Task: estimate the HSE06+D3 result for monoclinic ZrSn₂S₄Se₂ (No. 8) (+0.8% [010] uniaxial strain).
Answer: d_max from Se to its first coordination shell 2.796 Å and average transverse strain -0.198 %